DFT results

Experiment gives EuAg5 (P6/mmm) a = 5.62, c = 4.644 Å (CaCu5 type, powder). PBEsol predicts that EuAg5 (space group P6/mmm) has a crystallographic density Dx of 9.422 g/cm^3, an average nearest-neighbor distance of 2.849 angstrom, a unit cell dimension a of 5.535 angstrom, a c-axis length of 4.593 angstrom and a mean separation ⟨d⟩ between silver and its 6 closest neighbors of 2.785 angstrom. LDA gives neutral As on the Ga site (AsGa) (site 1 of 4) in Ga₄Al₂As₅N (space group Pm, monoclinic) (24-atom simulation cell) a computed energy gap between occupied and unoccupied states of 0.000 eV. optB88-vdW predicts that the (0001) facet of Nb₃Te₄ (space group P6₃/m, hexagonal) (3.6-Å-thick slab) has a near-Fermi-level density of states (DOS, window half-width ≈ 0.2 eV) of 0.765 states/eV per atom. PW91 gives RbK₂AuO (space group P4/mmm, tetragonal) (remark: doubtful: the cell and its end members may not have kept one structure) a ΔH_mix relative to K₃AuO (Pm3̄m) and Rb₃AuO (Pm3̄m) of 1.921 meV atom⁻¹. SCAN gives niobium dioxide (space group Fddd, orthorhombic) a near-Fermi-level density of states (DOS, window half-width ≈ 0.4 eV) of 0.240 states/eV per atom. LDA gives a sheet of ZrTi2SnS8 (space group Pm) (1 layer) a conduction band minimum below the vacuum level of 6.00 eV. WC predicts that Pb substituting for Ga (site 2 of 3) in Ga3Al5N8 (space group P3m1) (16.7% Pb) (remark: doubtful) has a M_tot per cell of 0.250 Bohr magnetons and a highest spin magnetic moment among all atomic sites of 0.043 Bohr magnetons. PBE+D3(BJ) predicts that a two-dimensional structure of 2H beta-gallium selenide (1 monolayer) has an average nearest-neighbor distance of 2.461 angstrom, a thickness d from the bottommost to the topmost atom of 4.809 angstrom and a unit cell dimension a of 3.770 angstrom. rev-vdW-DF2 predicts that a neutral missing Te atom (VTe) (next to 3 Sb) in Ge₂SbAsTe₅ (space group P3m1, trigonal) (36-atom simulation cell, with respect to the elemental phases) has a formation energy of 1.45 eV. Experimentally, NaMo3Se3 (P63/m) has a = 8.655, c = 4.485 Å (Tl2Mo6Se6 type, single crystal, X-ray diffraction). PBE predicts that NaMo3Se3 (space group P63/m) has a unit cell dimension a of 8.845 angstrom and a c-axis length of 4.510 angstrom. PBE gives the (112̄0) facet of lanthanum lutetium oxide (space group P3m1, trigonal) (3.8-Å-thick slab) a valence band maximum below the vacuum level of 4.57 eV. SCAN predicts that AlInB₂N₄ (space group Cm, monoclinic) has a computed band gap Eg of 1.29 eV. HSE06 predicts that a neutral missing N atom (VN) (site 1 of 4) in GeSi₂N₄ (space group P2₁/m, monoclinic) (28-atom simulation cell) has a computed max. energy gap near EF of 2.171 eV and a computed energy gap between occupied and unoccupied states of 0.000 eV. rVV10 predicts that GeSb₂S₂Te₂ (space group R3m, rhombohedral) has a unit cell dimension a of 4.134 angstrom, a c-axis length of 40.23 angstrom, a crystallographic density Dx of 5.317 g/cm^3, an average nearest-neighbor distance of 2.842 angstrom and a mean spacing of neighbouring layers of 13.41 angstrom. PET-MAD-S 1.6 (machine-learned potential) gives Sc₂Ga₃AlN₆ (space group P3m1, trigonal) a formation energy from the elements of -1.07 eV per atom. PBE predicts that the (100) surface of InGa2N3 (space group Cmc21) (5.0 Å film) has a valence band maximum below the vacuum level of 5.90 eV. PET-OMAD-S (machine-learned potential) predicts that the (010) facet of tungsten diphosphide (space group Cmc2₁, orthorhombic) (5.6-Å-thick slab) has an E_surf of 1.35 J/m^2. PBEsol gives the (110) facet of TiCrH (space group Amm2, orthorhombic) (8.7-Å-thick slab) (remark: doubtful) a vertical distance between the film's topmost and bottommost nuclei of 7.766 angstrom and a minimum nearest-neighbour distance of 1.680 angstrom. PBE gives the (001) facet of scheelite zirconium germanate (7.9-Å-thick slab) (remark: doubtful: it includes the strain energy of another functional's geometry) an E_surf of 0.93 J/m^2. PBEsol gives ScAl₂InO₆ (space group R3, rhombohedral) a static relative permittivity of 14.2. SevenNet-l3i5 (machine-learned potential) predicts that ordered Mg₀.₅Zn₀.₅F₂ (space group I4₁md, tetragonal) has a vt (polycrystal) of 3.245 km/s and a ΘD (elastic) of 475.1 K. HSE03 gives the (11-20) surface of Si3Ge2Sn (space group P3m1) (6.0 Å film, hydrogen-capped) a computed band gap Eg of 1.93 eV. r²SCAN+D3(BJ) gives a two-dimensional structure of CdSnS₂ (space group R3m, rhombohedral) (3-layer) (remark: doubtful) a work function of 4.45 eV. PBE+D3(BJ) gives ReMoS₂Se₂ (space group C2/m, monoclinic) a formation energy from the elements of -0.56 eV per atom.